Simulation summary

Compound & Space group & System & expt. & Theory & Remark & Bulk modulus K [GPa] \\
\hline
Ga2AsSb & P-4m2 & on the lattice of In2AsSb & - & PET-OMat-S (machine-learned potential) & - & 17 \\
Ca$_{2}$SnTiO$_{6}$ & P4/mmm & - & - & rigid-ion Morse (force field) & - & 167 \\
YSc$_{2}$In$_{2}$N$_{5}$ & P1 & - & - & SevenNet-l3i5 (machine-learned potential) & - & 171 \\
Zn3CSe & Pmmm & - & - & MACE-MPA-0 (machine-learned potential) & - & 52 \\
PbTaO$_{3}$ & Pm-3m & - & - & MACE-MPA-0 (machine-learned potential) & - & 181 \\
cubic calcium metasilicate perovskite & - & - & bulk modulus 236 GPa (cubic perovskite, 300 K, isothermal, compression) & r2SCAN & - & 244 \\
Ba2Zr2Ge3O12 & R-3 & - & - & rigid-ion Morse (force field) & - & 152 \\
MnPtF6 & R-3 & - & - & PBE & not the ground state & 24 \\
YGa$_{3}$ & Pm-3m & - & - & PBEsol & - & 76 \\
Mo$_{3}$Pt & Pm-3m & - & - & MACE-MPA-0 (machine-learned potential) & - & 276 \\
Ga$_{2}$AlSb$_{3}$ & P3m1 & - & - & SevenNet-0 (machine-learned potential) & - & 44 \\
ScInO$_{3}$ & Pm-3m & - & - & SevenNet-0 (machine-learned potential) & - & 124 \\
HfGeO4 & R-3m & - & HfGeO4 (I41/a): bulk modulus 242 GPa & CHGNet 0.3.0 (machine-learned potential) & - & 233 \\
CoNiAl$_{2}$ & Fm-3m & - & - & MACE-MPA-0 (machine-learned potential) & - & 177 \\
Ni$_{2}$AgGe & Fm-3m & - & - & r2SCAN & - & 168 \\
Al$_{3}$SbAs$_{2}$ & I-4m2 & - & - & PBE+D3(BJ) & - & 66 \\